Task: estimate the PBEsol on rescaled r2SCAN geometries result for sulfur in an interstitial position (S_i) in Ni2Si in Pnma (most stable site, S taken from S2 gas) (remark: not checked against measurements; the small cell strains the interstitial, raising its energy).
Answer: solution energy E_sol excluding zero-point energy 3.39 eV and solution energy including r2SCAN zero-point energy 3.43 eV

Q: What does PBEsol on r2SCAN geometries give for interstitial Rh in NiSi in Pnma (remark: not checked against measurements; it pushes an atom of Ni off its site)?
A: The Rh defect formation energy (reference: elemental bulk Rh) is 0.21 eV.

Q: What does PBEsol on rescaled r2SCAN geometries give for Cl trapped at a vacancy of O in RuO2 in P42/mnm (Cl next to 3 Ru and 5 O, including the vacancy's formation, Cl taken from HCl with release of H2, removed O referred to the pure element) (remark: not checked against measurements; run without spin, though r2SCAN would give the crystal moments)?
A: The solution energy E_sol excluding zero-point energy is 3.68 eV and the solution energy including r2SCAN zero-point energy is 3.70 eV.

Task: estimate the RPBE on r2SCAN geometries result for niobium-site molybdenum (Mo_Nb) in Nb4N3 in I4/mmm (the lowest of the inequivalent sites) (remark: not checked against measurements).
Answer: dissolution energy of Mo with elemental bulk Mo and Nb as reference states 1.05 eV

Q: What does PBEsol on r2SCAN geometries give for nickel-site zirconium (Zr_Ni) in Ni2Al3 in P-3m1 (rich limits set by the pure elements or spontaneous vacancies, ignoring other compounds) (remark: not checked against measurements)?
A: The solution energy of Zr under Ni-rich conditions, relative to bulk Zr is 2.67 eV and the solution energy of Zr under Al-rich conditions, relative to bulk Zr is 1.12 eV.

Q: What does optB86b-vdW on r2SCAN geometries give for nickel-site vanadium in NiAl in Pm-3m (remark: not checked against measurements)?
A: The dissolution energy of V with elemental bulk V and Ni as reference states is 1.79 eV.

Q: What does r2SCAN+rVV10 give for one N2 molecule in a-SiO_x with x = 1.5 (simulation cell: Si44O66) (at one cell's lowest site, centred 3.11 Å from the nearest atom of the undisturbed glass, closest contact N to O 3.08 Å) (remark: not checked against measurements; the glass is a bond-switching model)?
A: The incorporation energy relative to the isolated gas species (negative if bound) is -0.27 eV and the E_sol(with ZPE) − E_sol(without ZPE) is 0.02 eV.

Q: What does RPBE on r2SCAN geometries give for Y on Ti's site in TiB2 in P6/mmm (rich limits set by the pure elements or spontaneous vacancies, ignoring other compounds) (remark: not checked against measurements; may not be converged with the cell's size)?
A: The solution energy of Y under Ti-rich conditions, relative to bulk Y is 2.70 eV and the solution energy of Y under B-rich conditions, relative to bulk Y is -0.40 eV.

Task: estimate the optB86b-vdW on r2SCAN geometries result for Ni on Si's site in ZrSi2 in Cmcm (the lowest of the inequivalent sites, rich limits set by the pure elements or spontaneous vacancies, ignoring other compounds) (remark: not checked against measurements).
Answer: solution energy of Ni under Zr-rich conditions, relative to bulk Ni -1.07 eV and solution energy of Ni under Si-rich conditions, relative to bulk Ni -0.07 eV

Task: estimate the PBEsol on rescaled r2SCAN geometries result for F bound to the Co vacancy in CoSi2 in Fm-3m (F next to 2 Si, including the vacancy's formation, F taken from F2 gas, removed Co referred to the pure element) (remark: not checked against measurements).
Answer: solution energy E_sol excluding zero-point energy 0.55 eV and solution energy including r2SCAN zero-point energy 0.57 eV

Q: What does PBEsol on rescaled r2SCAN geometries give for B bound to the Ti vacancy in Ti2CN in I41/amd (B next to 1 N and 2 C, including the vacancy's formation, B taken from α-rhombohedral B, removed Ti referred to the pure element) (remark: not checked against measurements)?
A: The solution energy E_sol excluding zero-point energy is 5.00 eV.

Q: What does DFT (r2SCAN) give for titanium-site cobalt (Co_Ti) in TiSi2 in Cmcm (remark: not checked against measurements)?
A: The dissolution energy of Co with elemental bulk Co and Ti as reference states is 2.72 eV.

Q: What does DFT (r2SCAN) give for titanium-site gallium (Ga_Ti) in RuTi in Pm-3m (remark: not checked against measurements)?
A: The dissolution energy of Ga with elemental bulk Ga and Ti as reference states is 0.24 eV.

Task: estimate the optB86b-vdW on r2SCAN geometries result for zinc in an interstitial position (Zn_i) in TiTaN2 in I41/amd (an ordered alloy) (remark: not checked against measurements).
Answer: Zn defect formation energy (reference: elemental bulk Zn) 9.06 eV

Task: estimate the RPBE on rescaled r2SCAN geometries result for I bound to the Al vacancy in TiAlN2 in I41/amd (I next to 6 N and 1 Ti, one Ti atom moved from its own site to a site of Al, including the vacancy's formation, I taken from HI with release of H2, removed Al referred to the pure element) (remark: not checked against measurements).
Answer: solution energy E_sol excluding zero-point energy 10.67 eV and solution energy including r2SCAN zero-point energy 10.70 eV

Q: What does DD-PBE0 on r2SCAN geometries give for amorphous Si4O5N2 with one added Ir atom (charge +3, Fermi level at mid-gap, mean over cells' lowest sites) (remark: not checked against measurements; a learned potential made the glass)?
A: The formation energy with μ_Ir set to the energy of an isolated Ir atom is 2.20 eV.

Task: estimate the PBEsol on r2SCAN geometries result for titanium-site calcium (Ca_Ti) in TiSi in Pnma (rich limits set by the pure elements or spontaneous vacancies, ignoring other compounds) (remark: not checked against measurements).
Answer: solution energy of Ca under Ti-rich conditions, relative to bulk Ca 2.37 eV and solution energy of Ca under Si-rich conditions, relative to bulk Ca 0.66 eV

Q: What does PBEsol on r2SCAN geometries give for titanium-site hafnium (Hf_Ti) in Ti2AlC in P63/mmc (remark: not checked against measurements)?
A: The dissolution energy of Hf with elemental bulk Hf and Ti as reference states is 0.28 eV.

Task: estimate the r2SCAN+rVV10 on r2SCAN geometries result for Zn interstitial in a-SiOCN with 11% H (charge +2, Fermi level at mid-gap, mean over cells' lowest sites) (remark: not checked against measurements; the glass is a bond-switching model).
Answer: formation energy in the Zn-rich limit (bulk Zn reference) 3.10 eV and formation energy with μ_Zn set to the energy of an isolated Zn atom 1.41 eV

Q: What does r2SCAN+rVV10 on r2SCAN geometries give for an extra iridium atom in a low-density model of amorphous SiO2 (charge +2, Fermi level at mid-gap, mean over cells' lowest sites) (remark: not checked against measurements; the glass is a bond-switching model)?
A: The formation energy in the Ir-rich limit (bulk Ir reference) is 8.01 eV and the formation energy with μ_Ir set to the energy of an isolated Ir atom is 0.44 eV.

Task: estimate the PBEsol on r2SCAN geometries result for amorphous TiO2 with one added Y atom (charge +3, Fermi level at mid-gap, mean over cells' lowest sites) (remark: not checked against measurements; a learned potential made the glass; the glass settled further in some cells).
Answer: formation energy in the Y-rich limit (bulk Y reference) -8.88 eV and formation energy with μ_Y set to the energy of an isolated Y atom -13.49 eV

Task: estimate the r2SCAN on r2SCAN+rVV10 geometries result for one H2 molecule in amorphous Y2Si2O7 (at one cell's lowest site, centred 2.49 Å from the nearest atom of the undisturbed glass, closest contact H to O 2.18 Å) (remark: not checked against measurements; a learned potential made the glass).
Answer: incorporation energy relative to the isolated gas species (negative if bound) 0.03 eV

Task: estimate the DFT (r2SCAN) result for zirconium-site antimony (Sb_Zr) in ZrB2 in P6/mmm (remark: not checked against measurements; may not be converged with the cell's size).
Answer: dissolution energy of Sb with elemental bulk Sb and Zr as reference states 7.83 eV

Q: What does optB86b-vdW on r2SCAN geometries give for sodium in an interstitial position (Na_i) in ZrC in Fm-3m (remark: not checked against measurements)?
A: The Na defect formation energy (reference: elemental bulk Na) is 7.69 eV.

Task: estimate the DFT (r2SCAN) result for palladium-site zinc (Zn_Pd) in Pd2Si in P-62m (the lowest of the inequivalent sites, rich limits set by the pure elements or spontaneous vacancies, ignoring other compounds) (remark: not checked against measurements).
Answer: solution energy of Zn under Pd-rich conditions, relative to bulk Zn 0.80 eV and solution energy of Zn under Si-rich conditions, relative to bulk Zn -0.24 eV

Task: estimate the optB86b-vdW on r2SCAN geometries result for nitrogen-site osmium (Os_N) in Mo2N in I41/amd (remark: not checked against measurements; the host's order may not be its lowest; the perfect host can distort, which makes this less sure).
Answer: E_sol(Os) vs. bulk Os and N2 7.06 eV

Task: estimate the PBEsol on r2SCAN geometries result for tungsten-site potassium (K_W) in W2C in P-31m (rich limits set by the pure elements or spontaneous vacancies, ignoring other compounds) (remark: not checked against measurements).
Answer: solution energy of K under W-rich conditions, relative to bulk K 5.42 eV and solution energy of K under C-rich conditions, relative to bulk K 5.31 eV

Q: What does DFT (r2SCAN) give for an extra Tl atom in amorphous Al2O3 (charge +1, Fermi level at mid-gap, mean over cells' lowest sites) (remark: not checked against measurements; a learned potential made the glass; the glass settled further in some cells)?
A: The formation energy in the Tl-rich limit (bulk Tl reference) is 0.87 eV and the formation energy with μ_Tl set to the energy of an isolated Tl atom is -1.22 eV.

Q: What does r2SCAN+rVV10 on r2SCAN geometries give for amorphous Sc2O3 with one added K atom (charge +1, Fermi level at mid-gap, mean over cells' lowest sites) (remark: not checked against measurements; a learned potential made the glass)?
A: The formation energy in the K-rich limit (bulk K reference) is -0.96 eV and the formation energy with μ_K set to the energy of an isolated K atom is -1.88 eV.

Q: What does DFT (r2SCAN) give for normal-density amorphous SiO2 prepared by bond switching with a single Ni interstitial (charge 0, mean over cells' lowest sites) (remark: not checked against measurements; the glass is a bond-switching model)?
A: The formation energy in the Ni-rich limit (bulk Ni reference) is 2.87 eV and the formation energy with μ_Ni set to the energy of an isolated Ni atom is -1.72 eV.

Task: estimate the DFT (r2SCAN) result for an extra Sn atom in amorphous W39Si23N38 (relaxed from the largest voids, mean over sites) (remark: not checked against measurements; a learned potential made the glass; an estimate, as the glass settled further at some sites; the glass settled further at some sites).
Answer: formation energy in the Sn-rich limit (bulk Sn reference) 1.03 eV

Task: estimate the PBEsol on rescaled r2SCAN geometries result for O bound to the N vacancy in Ta4N5 in I4/m (the lowest of the inequivalent N sites, O next to 5 Ta and 1 N, including the vacancy's formation, O taken from H2O with release of H2, removed N referred to the pure element) (remark: not checked against measurements).
Answer: solution energy E_sol excluding zero-point energy 1.45 eV and solution energy including r2SCAN zero-point energy 1.23 eV